CsCl-type ZrCu, biaxially strained by -0.75% in the (001) plane by LDA -> calculated electronic band gap 0.00 eV
ZrTaC2 (space group Pmm2), biaxially strained by -0.75% in the (001) plane by PBEsol -> calculated electronic band gap 0.00 eV